DFT results

When a RbCaF3(100)/tetragonal GeO2(100) stack is calculated with r²SCAN+rVV10 with HSE06 band edges, the valence band offset Ev(RbCaF3) − Ev(GeO2) is -0.830 eV and the conduction band offset Ec(RbCaF3) − Ec(GeO2) is 4.14 eV. When a GaSe(0001) (P63/mmc)/GeSe(100) stack is calculated with r²SCAN+rVV10 with HSE06 band edges, the valence band offset Ev(GaSe) − Ev(GeSe) is -0.610 eV and the conduction band offset Ec(GaSe) − Ec(GeSe) is -0.148 eV.